Computed values

Within MACE-MPA-0 (machine-learned potential), Hf3V2C2N3 (R3m) is found to have an enthalpy of formation of -1.23 eV per atom.

Within DFT-LDA, SrMg5Ge2O (Cm) is found to have a theoretical energy band gap of 0.00 eV.

Within DFT-LDA, BaZnHgGa2 (Imm2) is found to have a V/N of 21.7 Å³/atom.

Within r2SCAN+D3(BJ), C2H4N4 (P21/c) is found to have a longest H–X distance (X = first-shell neighbor) of 1.040 Å.

Fe5RhNi2 (I4/mmm) (on the lattice of Fe5RhPt2) was studied in PBEsol+DMFT, where its largest long-lived d-shell local moment in the paramagnetic state equals 2.379 μ_B and its maximum short-time (τ = 0) d-shell moment equals 2.676 μ_B.

InBiS2 (R-3m) (ε_biax = +2.4% in the (0001) plane) was studied in HSEsol, where its theoretical energy band gap equals 0.00 eV.

Ba2Lu2O5 (P4/mmm) was studied in hybrid DFT (HSE06), where its V/N equals 17.3 Å³/atom.

TiPdS2 (P-6m2) was studied in DFT (r2SCAN), where its mean density of states in a window of roughly ±0.2 eV centred on EF equals 0.874 states/eV per atom, its average band velocity magnitude at EF equals 2.273 10⁵ m/s, its Voigt–Reuss–Hill shear modulus equals 33.84 GPa, its E_VRH equals 90.93 GPa, its single-crystal elastic constant C11 equals 122.0 GPa and its single-crystal elastic constant C12 equals 50.92 GPa.